Calculated properties

crystal  space group  case  method  remark  result
monoclinic HfO2  -  C–Sr defect pair (CO–SrHf)  PBE0  the host may rearrange around C_O–Sr_Hf(+1)  pairing energy (positive if bound) for C_{O} (q = +3) + Sr_{Hf} (q = -2) ⇌ (C_{O}-Sr_{Hf}) (q = +1) 2.10 eV
Ge  -  Bi–H defect pair (Bi_{Ge}–H_{i})  DFT-HSE06  -  pairing energy (positive if bound) for Bi_{Ge} (q = +1) + H_{i} (q = -1) ⇌ (Bi_{Ge}-H_{i}) (q = 0) 1.10 eV
4H-CSi  -  C–F defect pair (C_{i}–F_{i})  DFT-HSE06  -  pairing energy (positive if bound) for Fermi energy at the conduction band edge 0.12 eV
monoclinic Ga2O3  -  N–Zn defect pair (NO–ZnGa)  DFT-HSE06  -  pairing energy (positive if bound) for N_{O} (q = +4) + Zn_{Ga} (q = -1) ⇌ (N_{O}-Zn_{Ga}) (q = +3) 1.81 eV; pairing energy (positive if bound) for N_{O} (q = +2) + Zn_{Ga} (q = 0) ⇌ (N_{O}-Zn_{Ga}) (q = +2) 1.49 eV; pairing energy (positive if bound) for N_{O} (q = +1) + Zn_{Ga} (q = -1) ⇌ (N_{O}-Zn_{Ga}) (q = 0) 0.51 eV; pairing energy (positive if bound) for N_{O} (q = 0) + Zn_{Ga} (q = -1) ⇌ (N_{O}-Zn_{Ga}) (q = -1) -0.07 eV; pairing energy (positive if bound) for N_{O} (q = -1) + Zn_{Ga} (q = -1) ⇌ (N_{O}-Zn_{Ga}) (q = -2) -0.73 eV
cubic O3Sc2  Ia-3, cubic  F–Zr defect pair (FO–ZrSc)  DFT-HSE06  -  pairing energy (positive if bound) for Fermi level at the host's own trapped hole's level -0.50 eV; pairing energy (positive if bound) for Fermi energy at mid-gap -0.50 eV; pairing energy (positive if bound) for Fermi energy at the conduction band edge 0.05 eV; pairing energy (positive if bound) for neutral defects 0.51 eV
α-quartz O2Si  -  C–Zr defect pair (CO–ZrSi)  PBE0  C_O–Zr_Si(+2) may not be converged  pairing energy (positive if bound) for C_{O} (q = +2) + Zr_{Si} (q = 0) ⇌ (C_{O}-Zr_{Si}) (q = +2) 1.20 eV
h-BN  P63/mmc  C on N's site next to interstitial H  PBE0  -  pairing energy (positive if bound) for C_{N} (q = -1) + H_{i} (q = +1) ⇌ (C_{N}-H_{i}) (q = 0) 3.01 eV
Si  -  O–O defect pair (O_{i}–O_{i})  DFT-r2SCAN  -  pairing energy (positive if bound) for O_{i} (q = 0) + O_{i} (q = 0) ⇌ (O_{i}-O_{i}) (q = 0) 0.40 eV
ordered Hf0.5Zr0.5O2  Pc, monoclinic  W–vacancy defect pair (WHf–VHf), ordered alloy structure  DFT-HSE06  some electrons of W_Hf–v_Hf(-7) may be the host's own; W_Hf–v_Hf(-7) may not be converged; W_Hf–v_Hf can rearrange into a lower defect; some electrons of W_Hf(-3) may be the host's own; v_Hf can rearrange into a lower defect; a level of W_Hf–v_Hf may be missing  pairing energy (positive if bound) for W_{Hf} (q = -3) + V_{Hf} (q = -4) ⇌ (W_{Hf}-V_{Hf}) (q = -7) -1.04 eV
zinc-blende ZnSe  F-43m  Li on Zn's site next to a vacancy of Zn  DFT-HSE06  Li_Zn–v_Zn can rearrange into a lower defect; the host may rearrange around v_Zn(+1)  pairing energy (positive if bound) for Fermi energy at the valence band edge 0.65 eV
bixbyite In2O3  Ia-3  C on O's site next to Si on In's site  DFT-r2SCAN  the host may rearrange around C_O–Si_In(+7); C_O–Si_In(+7) may not be converged; C_O(+6) may not be converged  pairing energy (positive if bound) for C_{O} (q = +6) + Si_{In} (q = +1) ⇌ (C_{O}-Si_{In}) (q = +7) -0.39 eV
rutile SnO2  P42/mnm  N on O's site next to Zn on Sn's site  DFT-HSE06  -  pairing energy (positive if bound) for Fermi energy at mid-gap 3.44 eV; pairing energy (positive if bound) for Fermi energy at the conduction band edge -0.36 eV; pairing energy (positive if bound) for neutral defects 2.25 eV
sphalerite (SZn)  -  Al–Al defect pair (AlZn–AlZn)  DFT-r2SCAN  -  pairing energy (positive if bound) for Al_{Zn} (q = +1) + Al_{Zn} (q = +1) ⇌ (Al_{Zn}-Al_{Zn}) (q = +2) -0.46 eV
α-Al2O3  R-3c, rhombohedral  Si–O defect pair (Si_{Al}–O_{i})  DFT-HSE06  the host may rearrange around O_i(+2)  pairing energy (positive if bound) for Fermi energy at the valence band edge -0.28 eV
tetragonal OSn  -  F–N defect pair (FO–NO)  DFT-HSE06  -  pairing energy (positive if bound) for F_{O} (q = +1) + N_{O} (q = -1) ⇌ (F_{O}-N_{O}) (q = 0) 0.28 eV
zinc-blende SiGe  F-43m  As on Si's site next to a vacancy of Ge, an ordered alloy  DFT-HSE06  As_Si–v_Ge(0) can rearrange into a lower defect; v_Ge(0) can rearrange into a lower defect  pairing energy (positive if bound) for Fermi energy at the valence band edge 0.77 eV; pairing energy (positive if bound) for neutral defects 1.87 eV
baddeleyite (O2Zr)  -  La–Mg defect pair (LaZr–MgZr)  DFT-HSE06  the host may rearrange around La_Zr–Mg_Zr(+1); a lower state of La_Zr–Mg_Zr(+1) may be missing; the host may rearrange around La_Zr(+2); the host may rearrange around Mg_Zr(+2)  pairing energy (positive if bound) for Fermi level at the host's own trapped hole's level 0.76 eV
sinoite (N2OSi2)  -  C–N defect pair (CN–NO)  PBE0  -  pairing energy (positive if bound) for C_{N} (q = +1) + N_{O} (q = +1) ⇌ (C_{N}-N_{O}) (q = +2) 0.88 eV; pairing energy (positive if bound) for C_{N} (q = 0) + N_{O} (q = +1) ⇌ (C_{N}-N_{O}) (q = +1) 0.78 eV; pairing energy (positive if bound) for C_{N} (q = 0) + N_{O} (q = 0) ⇌ (C_{N}-N_{O}) (q = 0) 0.22 eV; pairing energy (positive if bound) for C_{N} (q = 0) + N_{O} (q = -1) ⇌ (C_{N}-N_{O}) (q = -1) 0.09 eV; pairing energy (positive if bound) for C_{N} (q = -1) + N_{O} (q = -1) ⇌ (C_{N}-N_{O}) (q = -2) -0.66 eV
InP  -  N–Sn defect pair (NP–SnIn)  DFT-HSE06  -  pairing energy (positive if bound) for N_{P} (q = 0) + Sn_{In} (q = +1) ⇌ (N_{P}-Sn_{In}) (q = +1) -0.13 eV; pairing energy (positive if bound) for N_{P} (q = 0) + Sn_{In} (q = +1) + e⁻ ⇌ (N_{P}-Sn_{In}) (q = 0) -0.07 eV
bixbyite O3Y2  -  oxygen–yttrium divacancy (VO–VY)  DFT-HSE06  -  pairing energy (positive if bound) for V_{O} (q = +2) + V_{Y} (q = -3) ⇌ (V_{O}-V_{Y}) (q = -1) 2.82 eV; pairing energy (positive if bound) for V_{O} (q = +1) + V_{Y} (q = -3) ⇌ (V_{O}-V_{Y}) (q = -2) 1.52 eV; pairing energy (positive if bound) for V_{O} (q = 0) + V_{Y} (q = -3) ⇌ (V_{O}-V_{Y}) (q = -3) 0.29 eV
α-quartz GeO2  P3121  Hf on Ge's site next to P on Ge's site  DFT-HSE06  the host may rearrange around Hf_Ge–P_Ge(-1); the host may rearrange around P_Ge(-1)  pairing energy (positive if bound) for Fermi energy at the conduction band edge 0.80 eV
AlN  -  Hf–Ti defect pair (HfAl–TiAl)  PBE0  -  pairing energy (positive if bound) for Hf_{Al} (q = +1) + Ti_{Al} (q = +1) ⇌ (Hf_{Al}-Ti_{Al}) (q = +2) -0.51 eV; pairing energy (positive if bound) for Hf_{Al} (q = +1) + Ti_{Al} (q = 0) ⇌ (Hf_{Al}-Ti_{Al}) (q = +1) 0.21 eV; pairing energy (positive if bound) for Hf_{Al} (q = 0) + Ti_{Al} (q = 0) ⇌ (Hf_{Al}-Ti_{Al}) (q = 0) 1.00 eV; pairing energy (positive if bound) for Hf_{Al} (q = 0) + Ti_{Al} (q = -1) ⇌ (Hf_{Al}-Ti_{Al}) (q = -1) 0.91 eV
MgO  Fm-3m  F on O's site next to a vacancy of O  PBE0  -  pairing energy (positive if bound) for F_{O} (q = +1) + V_{O} (q = +2) ⇌ (F_{O}-V_{O}) (q = +3) -0.84 eV; pairing energy (positive if bound) for F_{O} (q = +1) + V_{O} (q = +1) ⇌ (F_{O}-V_{O}) (q = +2) -0.44 eV; pairing energy (positive if bound) for F_{O} (q = +1) + V_{O} (q = 0) ⇌ (F_{O}-V_{O}) (q = +1) 0.04 eV
A-type La2O3  -  N–Sr defect pair (NO–SrLa)  DFT-r2SCAN  the host may rearrange around N_O–Sr_La(+4); N_O–Sr_La(+4) may not be converged; the host may rearrange around N_O(+5); N_O(+5) may not be converged  pairing energy (positive if bound) for N_{O} (q = +5) + Sr_{La} (q = -1) ⇌ (N_{O}-Sr_{La}) (q = +4) 1.30 eV
AsGa  -  O–H defect pair (O_{As}–H_{i})  DFT-HSE06  the host may rearrange around O_As(-1)  pairing energy (positive if bound) for Fermi energy at the conduction band edge 1.15 eV
GaInO4Zn  P2/m, monoclinic  Li–vacancy defect pair (LiZn–VIn), ordered alloy structure  DFT-r2SCAN  Li_Zn–v_In can rearrange into a lower defect  pairing energy (positive if bound) for Li_{Zn} (q = -1) + V_{In} (q = -2) ⇌ (Li_{Zn}-V_{In}) (q = -3) -0.37 eV
GaN  -  Be–vacancy defect pair (BeGa–VGa)  DFT-HSE06  Be_Ga–v_Ga(+2) can rearrange into a lower defect; the host may rearrange around Be_Ga–v_Ga(+2); Be_Ga–v_Ga can rearrange into a lower defect  pairing energy (positive if bound) for Be_{Ga} (q = 0) + V_{Ga} (q = +1) + h⁺ ⇌ (Be_{Ga}-V_{Ga}) (q = +2) 1.36 eV
AlAs  -  aluminum–arsenic divacancy (VAl–VAs)  DFT-r2SCAN  v_Al can rearrange into a lower defect  pairing energy (positive if bound) for V_{Al} (q = 0) + V_{As} (q = +2) ⇌ (V_{Al}-V_{As}) (q = +2) 2.10 eV; pairing energy (positive if bound) for V_{Al} (q = 0) + V_{As} (q = +1) ⇌ (V_{Al}-V_{As}) (q = +1) 2.04 eV; pairing energy (positive if bound) for V_{Al} (q = -1) + V_{As} (q = +1) ⇌ (V_{Al}-V_{As}) (q = 0) 2.22 eV; pairing energy (positive if bound) for V_{Al} (q = -3) + V_{As} (q = +1) ⇌ (V_{Al}-V_{As}) (q = -2) 2.41 eV
CdTe  -  Na–vacancy defect pair (NaCd–VCd)  DFT-r2SCAN  -  pairing energy (positive if bound) for Na_{Cd} (q = -1) + V_{Cd} (q = 0) ⇌ (Na_{Cd}-V_{Cd}) (q = -1) 0.55 eV; pairing energy (positive if bound) for Na_{Cd} (q = -1) + V_{Cd} (q = -2) ⇌ (Na_{Cd}-V_{Cd}) (q = -3) -0.60 eV
GaSb  -  Be–Be defect pair (BeGa–BeGa)  DFT-HSE06  -  pairing energy (positive if bound) for Fermi energy at the valence band edge -0.26 eV; pairing energy (positive if bound) for Fermi energy at mid-gap -0.26 eV; pairing energy (positive if bound) for Fermi energy at the conduction band edge -0.26 eV; pairing energy (positive if bound) for neutral defects -0.26 eV